Calculated properties

ThCr2Si2-type Co₂LaP₂, at 6 gigapascals
functional: PBEsol+DMFT
largest persistent d-electron local moment in the paramagnet: 0.349 Bohr magnetons
largest instantaneous d-shell magnetic moment: 1.399 Bohr magnetons
mass enhancement m*/m: 1.589

TiTa3C2 (space group P3m1)
functional: mBEEF
density of electronic states g(E) within roughly 0.2 eV on either side of the Fermi level: 0.545 states/eV per atom

SnO (space group P213)
functional: GGA-PBEsol
calculated minimum vertical band gap: 1.994 eV
measured: SnO (P4/nmm): smallest direct gap = 2.27 eV

ZrMgN₂ (space group #166), -1% (0001) biaxial strain
functional: r²SCAN
wavenumber of the lowest-lying optical phonon at the Brillouin zone centre (negative if imaginary): 169.1 cm-1
Tr(κ_L)/3 at 300 K: 19.78 W/m·K
basal-plane (⊥ c) lattice thermal conductivity at T = 300 K: 22.91 W/m·K
c-axis lattice thermal conductivity at 300 K: 13.52 W/m·K
direction-averaged lattice contribution to the thermal conductivity at 300 K with every element isotopically pure: 20.61 W/m·K

ErSr₃Mg₈ (space group #115)
functional: r²SCAN
V/N: 30 A^3/atom

CaNiF6 (space group R-3)
functional: DD-r2SCANH
calculated minimum vertical band gap: 6.764 eV

GaPt₂Ag₄Ge (space group #187)
functional: r2SCAN-L
density of electronic states g(E) within roughly 0.2 eV on either side of the Fermi level: 0.426 states/eV per atom

CsSr₂NaCl₆ (space group #146)
functional: r²SCAN
effective mass of electrons: 0.45 m_0

Cs2ThPbSeS3 (space group Pm)
functional: r2SCANh+SOC
V/N: 33 A^3/atom

Cs₂GeCl₅I (space group #107)
functional: GGA-PBEsol
bulk elastic modulus: 11 GPa

MgTaIrZn (space group F-43m)
functional: GGA-PBEsol
polycrystalline longitudinal sound velocity: 4.571 km/s
transverse acoustic velocity v_T in polycrystalline form: 2.238 km/s
θ_D from the mean sound velocity: 301.1 K

PtNi (space group #221)
functional: vdW-DF3-opt2
density of electronic states g(E) within roughly 0.2 eV on either side of the Fermi level: 1.718 states/eV per atom

HfZrO4 (space group Cmmm), at 12 GPa
functional: HSE06+BSE
E_b (lowest direct exciton): 0.418 eV
BSE refractive index at 589 nm: 2.208

PdPt₄La (space group #187)
functional: GGA-PBEsol
V/N: 18 A^3/atom

Y₃S₂ (space group #166)
functional: HSE06
single-crystal elastic constant C33: 129.4 GPa
single-crystal elastic constant C44: 51.85 GPa
Poisson's ratio ν_H in the Hill approximation: 0.249
polycrystalline longitudinal sound velocity: 5.494 km/s
transverse acoustic velocity v_T in polycrystalline form: 3.176 km/s
θ_D from the mean sound velocity: 363.5 K

Zr8MgAl (space group P4/m)
functional: GGA-PBEsol
wavenumber of the lowest-lying optical phonon at the Brillouin zone centre (negative if imaginary): 87.38 cm-1

Hg₅MgS₃Se₃ (space group #156)
functional: GGA-PBEsol
remark: without LO-TO splitting
highest optical phonon frequency at Γ: 299 cm-1

MoWTaTi (space group #35)
functional: PET-OMat-S (machine-learned potential)
wavenumber of the lowest-lying optical phonon at the Brillouin zone centre (negative if imaginary): 76.35 cm-1

GaTaHf (space group #129)
functional: PET-OMat-S (machine-learned potential)
frequency of the highest optical mode at Γ in the computed cell: 213.5 cm-1

ZrNi4Sn (space group F-43m)
functional: r²SCAN
density of electronic states g(E) within roughly 0.2 eV on either side of the Fermi level: 0.888 states/eV per atom

Ag₂BaSe₂ (space group #164)
functional: PET-OMAD-S (machine-learned potential)
V/N: 25 A^3/atom

K₂Fr₄I₅Br (space group #12)
functional: r²SCAN
remark: doubtful
harmonic mean of the directional hole effective masses: 1.516 m_0

Nb8AsP7 (space group Cmm2)
functional: GGA-PBEsol
wavenumber of the lowest-lying optical phonon at the Brillouin zone centre (negative if imaginary): 91.80 cm-1

fluorite-type cobalt disilicide
functional: LDA
density of electronic states g(E) within roughly 0.2 eV on either side of the Fermi level: 0.336 states/eV per atom
avg. Fermi velocity v_F: 7.559 10⁵ m/s